Simulation summary

V5CN4 (space group R3m) was studied in r2SCAN meta-GGA, where its density equals 6.21 g/cm³, its energy above competing phases equals 61 meV/atom, its cohesive energy equals 6.16 eV/atom and its states at Fermi level equals 0.25 per eV per atom.

Lu2IrPd (space group Fm-3m) was studied in r2SCAN meta-GGA, where its volume equals 19.2 Å³ per atom.